## V<sub>2</sub>Mn in I4/mmm, no. 139, -0.5% biaxial strain parallel to (110)
HSE06 hybrid DFT results
remark: without LO-TO splitting
highest phonon wavenumber at q = 0 (without LO–TO splitting): 404 cm⁻¹

## ScRhAu<sub>2</sub> in P4/mmm, no. 123
HSE06 hybrid DFT results
remark: without LO-TO splitting
highest phonon wavenumber at q = 0 (without LO–TO splitting): 222 cm⁻¹

## CdAlGaSe<sub>3</sub>Te in P1, no. 1
DFT (PBEsol) results
isotropic aggregate V<sub>P</sub>: 3.438 km s⁻¹
shear sound speed (polycrystalline): 1.935 km s⁻¹
θ<sub>D</sub> from elastic constants: 213.8 K

## Mn<sub>5</sub>Pt in Cmmm, no. 65
PET-OMat-S (machine-learned potential) results
Hill-averaged shear modulus G<sub>H</sub>: 77.28 GPa
VRH Young's modulus: 180.7 GPa
Poisson's ratio (Voigt–Reuss–Hill average): 0.169
isotropic aggregate V<sub>P</sub>: 4.379 km s⁻¹
shear sound speed (polycrystalline): 2.764 km s⁻¹
θ<sub>D</sub> from elastic constants: 386.6 K

## NbTa<sub>2</sub>Ge<sub>2</sub>Si<sub>4</sub> in C222, no. 21
DFT-LDA results
remark: doubtful: it includes the strain energy of another functional's geometry
enthalpy of formation: -0.50 eV atom⁻¹

## ordered NbOI<sub>0.5</sub>Br<sub>1.5</sub> in P1, no. 1, ε = +3% along [010], all other strain components zero
HSE06+D3(BJ) results
calculated minimum direct band gap: 1.898 eV
E<sub>strain</sub>: 7.174 meV/atom
stress along the uniaxial loading direction (positive for tension): 3.260 GPa

## In3Ga2P5 in R3m
DFT (PBEsol) results
shear sound speed (polycrystalline): 2.877 km s⁻¹
θ<sub>D</sub> from elastic constants: 334.2 K

## Hg2Zn4TeSSe4 in C2, +1.2% shear strain between [100] and [010]
r2SCAN meta-GGA results
lowest zone-center optical phonon frequency (negative if imaginary): 20.66 cm⁻¹

## Pt2Ni2CuRu3 in Fmmm, +2% biaxial strain in the (001) plane
HSE06 hybrid DFT results
calculated bandgap: 0.00 eV

## ThSi2-type YSi2 in I41/amd, -3% uniaxial strain along [100]
HISS results
DOS within ~0.2 eV of E<sub>F</sub>: 0.275 states/eV per atom
stress along the uniaxial loading direction (positive for tension): -4.322 GPa

## TlTaF6 in Fm-3m
DFT (PBEsol) results
enthalpy of formation: -2.95 eV atom⁻¹

## PNO<sub>2</sub>F<sub>6</sub> in C2/m, no. 12, pressurized to 3 GPa
r2SCAN+D3(BJ) results
calculated bandgap: 4.38 eV